short-circuited W(110)/Hf0.5Zr0.5O2(001)/W(110) capacitor with a polar Pca2_1 film, up-polarized monodomain film of 8 cation planes, chemically ordered, abrupt contacts, mismatch taken up by straining the bcc W, cubic fluorite as the zero of P, top contact with a complete La layer replacing the outermost cations and 1/2 O missing per cation replaced; r2SCAN+rVV10 (remark: the same calculation in HSE06 missed its lab check); electron barrier (interface that the polarization points away from) 1.49 eV; electron barrier (interface that the polarization points toward) 1.54 eV; hole barrier (interface that the polarization points away from) 3.11 eV; hole barrier (interface that the polarization points toward) 3.06 eV